| crystal | space group | case | method | remark | result |
|---|---|---|---|---|---|
| Sr₂Au₄Ge₃As | P4̄m2 | - | r2SCAN+SOC | - | density of states within about 0.4 eV of the Fermi level 0.358 states/eV per atom |
| intermetallic HfPdNiAl | P3̄m1 | - | r²SCAN | - | density of states within about 0.4 eV of the Fermi level 0.481 states/eV per atom |
| ZrCu2Zn | Fm-3m | neutral Zr-on-Zn antisite, 32-atom cell | LDA | - | density of states within about 0.4 eV of the Fermi level 0.515 states/eV per atom |
| Hf₂IrSi₂ (hafnium iridium silicide) | P4/mbm | - | LDA | - | density of states within about 0.4 eV of the Fermi level 0.367 states/eV per atom |
| Hf6VSb2 | P31m | neutral Hf vacancy (14-fold site), 27-atom cell | optB88-vdW | - | density of states within about 0.4 eV of the Fermi level 0.795 states/eV per atom |
| TiNbSi₄ (titanium niobium silicide) | C2/m | - | SCAN+rVV10 | - | density of states within about 0.4 eV of the Fermi level 0.388 states/eV per atom |
| intermetallic Y₃Sc₃RhPb₂ | P6̄2m | - | optPBE-vdW | doubtful: the average over energy may be far from the value at the Fermi level itself, and can even change the other way | density of states within about 0.4 eV of the Fermi level 1.188 states/eV per atom |
| Ba4Mn3NiAs4N2 | P1 | - | PBEsol | doubtful | density of states within about 0.4 eV of the Fermi level 0.505 states/eV per atom; spin polarisation near the Fermi level 2.25 %; largest spin moment on one atom 2.083 μB |
| intermetallic Ti₂Ru₂NiAl | P3m1 | neutral Al-on-Ti antisite defect (next to 3 Al, 3 Ni, 5 Ru and 3 Ti), calculated in a cell of 36 atoms | r2SCAN+rVV10+SOC | - | density of states within about 0.4 eV of the Fermi level 0.646 states/eV per atom |
| intermetallic MgZr₅In₆ | P1̄ | - | MVS | - | density of states within about 0.4 eV of the Fermi level 0.546 states/eV per atom |
| intermetallic CaPtIn₅ | P4/mmm | Cd substitutional on In (11-fold site), 1 out of 20 | mBEEF | - | density of states within about 0.4 eV of the Fermi level 0.316 states/eV per atom |
| intermetallic LaAg₄In₈ | C2/m | Pt substitutional on Ag (site 2 of 2), dopant: Pt, 12.5% | WC | - | density of states within about 0.4 eV of the Fermi level 0.354 states/eV per atom |
| intermetallic Nb₃Rh₇ | P1̄ | neutral Nb-on-Rh antisite defect (site 1 of 4), calculated in a cell of 30 atoms | r²SCAN | - | density of states within about 0.4 eV of the Fermi level 0.681 states/eV per atom |
| TaWS₃Se | Cm | Sb substitutional on Ta, dopant: Sb, 16.7% | vdW-DF3-opt1 | - | density of states within about 0.4 eV of the Fermi level 0.349 states/eV per atom |
| Hf₂Pt₂Se₅Te₃ | Pm | neutral F interstitial defect, calculated in a cell of 24 atoms | r2SCAN+D3(BJ)+SOC | - | density of states within about 0.4 eV of the Fermi level 0.198 states/eV per atom |
| Al₄Zr₂C₅ (aluminum zirconium carbide) | R3̄m | - | AM05 | - | density of states within about 0.4 eV of the Fermi level 0.172 states/eV per atom |
| Zr2GaSb3 | P-4m2 | neutral Sb vacancy (9-fold site), 24-atom cell | LDA | - | density of states within about 0.4 eV of the Fermi level 0.492 states/eV per atom |
| intermetallic Ba₇Ca | Fm3̄m | Li substitutional on Ca, 1 out of 4 | HSE06 | - | density of states within about 0.4 eV of the Fermi level 1.376 states/eV per atom |
| Mn2Fe2Co2GaAl | P-4m2 | neutral Mn vacancy (site 2 of 2), 32-atom cell | r²SCAN | doubtful: it relaxed to a cell whose proportions differ from the given one's by over 8% | density of states within about 0.4 eV of the Fermi level 0.597 states/eV per atom; spin polarisation near the Fermi level -29.40 %; net spin moment of the cell 53.85 μB; largest spin moment on one atom 3.476 μB |
| Ge₆SiC | P1 | neutral Ge vacancy (site 6 of 6), calculated in a cell of 32 atoms | LDA | - | density of states within about 0.4 eV of the Fermi level 0.240 states/eV per atom |
| Mg2Au2Ag | P4/mbm | neutral Au vacancy, 30-atom cell | HSE06 | - | density of states within about 0.4 eV of the Fermi level 0.274 states/eV per atom |
| intermetallic CaCuSn | Pnma | As substitutional on Sn, 1 out of 8 | HSE12s | - | density of states within about 0.4 eV of the Fermi level 0.346 states/eV per atom |
| intermetallic Nb₂Co₃Cu | R3̄m | neutral Co vacancy, calculated in a cell of 24 atoms | PBEsol | - | density of states within about 0.4 eV of the Fermi level 1.355 states/eV per atom; spin polarisation near the Fermi level -1.29 %; net spin moment of the cell 0.468 μB; largest spin moment on one atom 0.376 μB |
| L12 Pt₃Sn | Pm3̄m | Be substitutional on Pt, dopant: Be, 8.33% | r²SCAN | - | density of states within about 0.4 eV of the Fermi level 0.342 states/eV per atom |